MgWRh6 (P4/mmm), neutral W-on-Rh antisite (site 1 of 2), 32-atom cell, from the pure elements | DFT-r2SCAN | formation enthalpy: 0.7 eV
Pt5Ge (C2/m), neutral Pt vacancy (next to 2 Ge and 10 Pt), 36-atom cell, Pt-rich | DFT-PBEsol | formation enthalpy: 0.8 eV
ordered Sn₀.₂₅Ge₀.₅Si₀.₂₅Se₂ (P4̄, #81), neutral Sn_Si defect, relative to the pure elements, supercell of 48 atoms | PET-OMat-S (machine-learned potential) | formation enthalpy: 0.3 eV
ordered TiPtGe₀.₂₅Si₀.₇₅ (R3m, #160), neutral Pt_Ti defect (site 1 of 4), relative to the pure elements, supercell of 36 atoms | r2SCAN+rVV10 (remark: doubtful: it includes the strain energy of another functional's geometry) | formation enthalpy: 4.3 eV
Co8Ni (I4/mmm), neutral Ni-on-Co antisite (next to 10 Co and 2 Ni), 27-atom cell, Co-rich | DFT-r2SCAN | formation enthalpy: 0.3 eV
Ga7P6Sb (R3m), neutral Sb-on-Ga antisite (site 4 of 7), 42-atom cell, from the pure elements | MACE-MPA-0 (machine-learned potential) | formation enthalpy: 1.8 eV
Ge₅Si (C2, #5), neutral Cuᵢ defect, 48-atom host supercell, Si-rich regime | DFT-r2SCAN | formation enthalpy: 1.1 eV
LaY₂ScIn₄ (R3̄m, #166), neutral In_Y defect, relative to the pure elements, supercell of 32 atoms | DFT-PBEsol | formation enthalpy: 0.4 eV